Simulation summary

We ran r²SCAN+rVV10 on the reaction Zn(acac)2* → Zn(acac)2(g) at the added Zn atom (originally bonded to 5 F) on (110) ZnF2 with one additional ZnF2 unit (cell area 1.65 nm²) (remark: not checked against measurements) and found that its desorption energy of the etch product is 2.90 eV. When gaseous MgH(OEt) (name: ethoxohydridomagnesium) is calculated with ωB97M-V//ωB97X-D3(BJ) (remark: not checked against measurements), the vertical ionization energy is 9.44 eV, the adiabatic ionization energy is 8.92 eV, the adiabatic electron affinity is 0.09 eV and the anion vertical detachment energy is 0.67 eV. When a SrTiO3-based perovskite alloy with 1 Sc on the Ti sublattice and 1 F on the O sublattice per 4 formula units (most stable of the configurations tested, unstressed, P1 space group) is calculated with DD-PBE0 on r²SCAN+rVV10 geometries (remark: not checked against measurements), the computed band gap is 3.66 eV. We ran transition-state theory on rev-vdW-DF2//r²SCAN+rVV10 on H2 adsorbed on amorphous Al2O3 with 7.2 OH per nm², carrying the product of O-H* + Ru(tmm)(CO)3 → O-Ru(CO)3(tmm·H)* (1.11 nm² cell, gas at 10 Pa) (remark: not checked against measurements; one patch of a glass that a learned potential made; the precursor's own reaction is doubtful; the slab has a lower form) and found that its log10 of the equilibrium fractional coverage by the intact molecule, ignoring reactions (250 °C) is -7.6. We ran PBEsol ΔSCF on r²SCAN geometries on an O atom (bonded to 1 Si at 1.62 Å and 2 Pt at 2.15 to 2.23 Å; 1.7 Å into the amorphous SiO2 from the electrode's outer plane) in a stack of metal-insulator-metal structure with Pt(111) electrodes and an amorphous SiO2 dielectric (remark: atoms' shifts narrowly missed their lab check; one small model of the interface; the stack has a lower, rebuilt form; the shift's zero is unsure by a few tenths of an eV) and found that its core-level O 1s binding-energy shift (relative to the mean line 3 to 5.5 Å from the metal in the amorphous SiO2) is -2.02 eV, its initial-state part of the O 1s shift (relative to the mean line 3 to 5.5 Å from the metal in the amorphous SiO2) is 0.44 eV and its final-state (screening) part of the O 1s shift (relative to the mean line 3 to 5.5 Å from the metal in the amorphous SiO2) is -2.46 eV. We ran PBEsol on r²SCAN+rVV10 geometries on a shorted capacitor of polar (Pca21) Hf0.5Zr0.5O2 (001) between Mo(110) electrodes (10 cation planes thick, ordered alloy, bcc Mo strained to fit the film, abrupt single-domain model, polarization counted from cubic fluorite) (remark: not checked against measurements) and found that its out-of-plane electric field in the film (negative if it opposes the polarization) is -0.8 MV/cm. We ran PBEsol ΔSCF on r²SCAN+rVV10 geometries on a Cl atom (in ClSn; bonded to Sn, and to Al of the surface) of reacted SnCl4 (split into Cl3Sn (on Al and Ni) and Cl (on Al and Ni)) on bare NiAl(110) surface (adsorbate coverage of 1.08 per nm²) (remark: its lab check passed, but had no case like this; other products may be lower) and found that its core-level Cl 2p3/2 binding energy (from the Fermi level, calibrated to one measured line) is 198.47 eV. We ran rev-vdW-DF2 on CH3OH(a) → CH3O(a) + H(a) on RhAl(110)-Al/Rh (remark: this method missed its lab check) and found that its activation barrier from the adsorbed reactant is 0.49 eV and its energy of the transition state relative to the gas-phase reactant is -0.22 eV.